DFT results

PBE0 run on hexagonal lanthanum(III) oxide (space group P-3m1, #164), pair made of a substitutional Hf impurity at the La site and a substitutional Ge impurity at the La site (HfLa–GeLa) (remark: the host may rearrange around Ge_La–Hf_La(0); the host may rearrange around Ge_La–Hf_La(-2)) finished: (2-/0) level relative to the valence band maximum = 4.75 eV
HSE06 run on Ta3SBr7 (space group Cm, #8), substitutional Te impurity at the Br site (TeBr), at (0.44, 0, 0.27), Wyckoff 2a finished: acceptor ionization energy (1-/0) = 0.96 eV, (1-/0) level's depth below the conduction band minimum = 0.63 eV
HSE06 run on AgInW2O8 (space group P2/c), interstitial H finished: (0/1+) level relative to the valence band maximum = 2.69 eV, donor ionization energy (0/1+) = 0.83 eV
PBE0 run on ordered Hf0.5Zr0.5O2 (space group Pc, #7), pair made of an interstitial H atom and an interstitial H atom (H_i–H_i), ordered alloy phase finished: (0/2+) level relative to the valence band maximum = 4.19 eV, (2-/0) level relative to the valence band maximum = 4.36 eV
PBE0 run on alpha-calcium difluoride, pair made of an interstitial H atom and an interstitial H atom (H_i–H_i) finished: (0/2+) level relative to the valence band maximum = 4.33 eV, (2-/0) level relative to the valence band maximum = 8.38 eV
HSE06 run on c-elemental silicon, pair made of As at a substitutional site and As at a substitutional site (AsSi–AsSi) finished: (1+/2+) level relative to the valence band maximum = 0.56 eV, (1+/2+) level's depth below the conduction band minimum = 0.58 eV, (0/1+) level relative to the valence band maximum = 0.85 eV, donor ionization energy (0/1+) = 0.30 eV
HSE06 run on wurtzite gallium mononitride (space group P63mc, #186), interstitial Mn atom (Mn_i) (remark: further charges may be stable) finished: (1+/2+) level relative to the valence band maximum = 2.84 eV, (1+/2+) level's depth below the conduction band minimum = 0.36 eV
r²SCAN run on monoclinic HfO2 (space group P21/c), Sc on Hf's site next to Y on Hf's site (remark: the host may rearrange around Sc_Hf–Y_Hf(+1)) finished: (0/1+) level relative to the valence band maximum = -0.02 eV
HSE06 run on chalcopyrite-type zinc silicon diphosphide, Si vacancy (VSi) (remark: further charges may be stable) finished: (1+/2+) level relative to the valence band maximum = 0.47 eV, (1+/2+) level's depth below the conduction band minimum = 1.52 eV, (0/1+) level relative to the valence band maximum = 0.77 eV, donor ionization energy (0/1+) = 1.21 eV, (3-/0) level relative to the valence band maximum = 1.87 eV, (3-/0) level's depth below the conduction band minimum = 0.12 eV
r²SCAN run on zinc-blende CdTe (space group F-43m), Na on Cd's site next to P on Te's site finished: (2-/1-) level relative to the valence band maximum = 0.82 eV
HSE06 run on GaAg2BO4 (space group I-4, #82), substitutional Co impurity at the Ga site (CoGa) finished: (0/1+) level relative to the valence band maximum = 0.02 eV, donor ionization energy (0/1+) = 2.05 eV, acceptor ionization energy (1-/0) = 1.66 eV, (1-/0) level's depth below the conduction band minimum = 0.41 eV
HSE06 run on Ba2TmNbO6 (space group Fm-3m), interstitial H (remark: 4f levels left out) finished: (1-/1+) level relative to the valence band maximum = 3.96 eV, (1-/1+) level's depth below the conduction band minimum = 0.54 eV
r2SCAN with HSE06 band edges run on ordered In0.75Ga0.25N (space group Cm, #8), substitutional Mg impurity at the In site (MgIn), at (0, 0, 0), Wyckoff 2a finished: acceptor ionization energy (1-/0) = 0.06 eV, (1-/0) level's depth below the conduction band minimum = 0.95 eV
HSE06 run on ordered Hg0.75Cd0.25S (space group Pmn21, #31), S vacancy (VS), at (0, 0.83, 0.13), Wyckoff 2a (remark: further charges may be stable) finished: (1+/2+) level relative to the valence band maximum = 0.87 eV, (1+/2+) level's depth below the conduction band minimum = 0.02 eV, (0/1+) level relative to the valence band maximum = 0.89 eV, donor ionization energy (0/1+) = 0.00 eV
HSE06 run on Sr2PO3N (space group Pnma, #62), N vacancy (VN) finished: (1+/2+) level relative to the valence band maximum = 0.38 eV, (1+/2+) level's depth below the conduction band minimum = 4.87 eV
HSE06 run on SnCdCuAgSe4 (space group I-4, #82), substitutional Mg impurity at the Cu site (MgCu) finished: (0/1+) level relative to the valence band maximum = 0.61 eV, donor ionization energy (0/1+) = 0.00 eV